Computed values

## SiO2 (space group Pm-3m), N on O's site
r2SCAN, against HSE06's band edges results
defect's donor level, below the conduction-band bottom: 6.40 eV
defect's deepest level, from the nearer band edge: 3.47 eV
defect's acceptor level, above the valence-band top: 3.90 eV
defect's classical barrier to capture: 1.47 eV
peak energy of the acceptor's emission: 2.68 eV